DFT results

[r2SCAN meta-GGA] La3Zn4Ge4 [C2/m, no. 12]: lightness in the CIE L*a*b* color space = 76, a* value = 0.00, b* = -1, CIELAB chroma = 1
[r2SCAN meta-GGA] Cu2PdTe2Se [C2/m, no. 12]: lightness in the CIE L*a*b* color space = 81, a* value = -5, b* = 21, CIELAB chroma = 22
[r2SCAN meta-GGA] SrPtP2 [P2/m, no. 10]: lightness in the CIE L*a*b* color space = 70, a* value = 6, b* = 1, CIELAB chroma = 6
[r2SCAN meta-GGA] MgRh5Al6 [Immm]: lightness in the CIE L*a*b* color space = 72, a* value = 4, b* = 10, CIELAB chroma = 11
[r2SCAN meta-GGA] Rh4GaSb [Cmcm, no. 63]: lightness in the CIE L*a*b* color space = 84, a* value = -2, b* = 4, CIELAB chroma = 5
[r2SCAN meta-GGA] TiNi2Zn [P4/mmm, no. 123]: lightness in the CIE L*a*b* color space = 75, a* value = -2, b* = 0.00, CIELAB chroma = 2
[r2SCAN+U] quadruple perovskite GdCu3Mn4O12: lightness in the CIE L*a*b* color space = 55, a* value = 3, b* = -9, CIELAB chroma = 9
[r2SCAN meta-GGA] LaPd2SiP [I4mm, no. 107]: lightness in the CIE L*a*b* color space = 72, a* value = -1, b* = -1, CIELAB chroma = 1
[r2SCAN+rVV10] K6InS4 [P6_3mc, no. 186]: lightness in the CIE L*a*b* color space = 31, a* value = 0.00, b* = -9, CIELAB chroma = 9
[r2SCAN meta-GGA] scandium disilicide [C2/m, no. 12]: lightness in the CIE L*a*b* color space = 77, a* value = -1, b* = 2, CIELAB chroma = 2
[r2SCAN meta-GGA] La6Mg5Sn [Cmmm, no. 65]: lightness in the CIE L*a*b* color space = 80, a* value = 1, b* = 3, CIELAB chroma = 4
[r2SCAN meta-GGA] Sc5Ag3 [P6_3/mcm, no. 193]: lightness in the CIE L*a*b* color space = 76, a* value = 5, b* = 3, CIELAB chroma = 6